Q: What does RPBE//rev-vdW-DF2 give for CH₃O* → HCHO* + H* on Ir(211)?
A: The activation barrier from the adsorbed reactant is 0.44 eV.

Task: estimate the r2SCAN+rVV10 result for antipolar Pbca HfO₂ co-doped with 3.12% Y and 3.12% Gd on the cation sublattice and charge-compensated by 1.56% vacancies on the O sublattice (zero pressure, one Hf₃₀YGdO₆₃ SQS).
Answer: volume per cation site 33.29 Å³

Task: estimate the HSE06-D3(BJ)//r2SCAN+rVV10 result for the etch step (*Ge)2(*GeCl)SiCl + Cl(g) → (*Ge)2SiCl2 + *GeCl• (Cl• breaking the Si-Ge dimer bond, from the Si side; Ge in place of three of the site's Si neighbours) on Si(100)-(2×1):Cl with one Cl on each dimer atom (1.18 nm^2 surface supercell) (remark: this method missed its lab check on barriers; its electronic state is in doubt; other bonds change too; semilocal DFT tends to lower or remove radicals' barriers; the etchant has already bound at the start; the saddle may be that of another motion; without the halogen atom's spin-orbit coupling).
Answer: transition-state energy (relative to the separated reactants) -0.73 eV

Task: estimate the r2SCAN+rVV10 result for the reaction GeH4(g) → GeH3* + H* (dissociative adsorption; GeH3 goes to the Al rest atom and H to the Al adatom) at an adatom and the nearest rest atom (bare Al and bare Al) on clean AlN(0001) with a 2×2 Al-adatom reconstruction (periodic surface cell, 1.00 nm²) (remark: not checked against measurements).
Answer: adsorption energy before reaction (negative if bound) -0.53 eV

Task: estimate the PBE0-D3(BJ)//ωB97X-D3(BJ) result for the gas-phase dissociative ionization e⁻ + GaCpMe2 → GaCpMe⁺ + CH3 + 2 e⁻ (remark: not checked against measurements).
Answer: thermochemical threshold energy at 0 K 8.40 eV

Q: What does DFT (LDA) give for vacancy-compensated Gd-doped HfO₂ (monoclinic, P21/c) with 6.25% Gd on cation sites and 1.56% vacancies on O sites (Hf₃₀Gd₂O₆₃ SQS supercell, one configuration, matched to the polar phase's (111) plane at +3% biaxial strain, own lowest-energy orientation) (remark: not checked against measurements)?
A: The shortest edge of the pseudocubic cell is 4.945 Å, the middle edge of the pseudocubic cell is 5.101 Å and the longest edge of the pseudocubic cell is 5.292 Å.

Task: estimate the scalar-relativistic r2SCAN result for an isolated Ar⁰–Fe⁰ atom pair (μ < 0 if Fe is δ−, lowest-energy electronic solution found).
Answer: dipole moment (1.1 Å apart) 1.39 D, dipole moment (1.2 Å apart) 1.63 D, dipole moment (1.3 Å apart) 1.36 D, dipole moment (1.4 Å apart) 0.98 D, dipole moment (1.5 Å apart) 0.55 D and dipole moment (1.6 Å apart) -0.56 D

Task: estimate the DFT-r2SCAN result for an In atom (bonded to 4 O; 3.29 Å from the defect) at interstitial H (charge -1; as H on metal; nearest metals Zn at 1.6 Å, Zn at 2.6 Å, Ga at 2.7 Å, Zn at 3.1 Å and In at 3.1 Å) in InGaZnO₄ (amorphous, low density, 5.24 g/cm³) (remark: not checked against measurements; a learned potential made the glass; usually not the lowest form at this charge; without the cell's charged background, about 0.2 eV higher per unit of positive charge; with the core hole its sign may differ).
Answer: initial-state In 1s binding-energy shift (relative to its element's mean in the defect-free film) 0.41 eV and initial-state In 1s binding-energy shift (relative to the same atom without the defect) -0.04 eV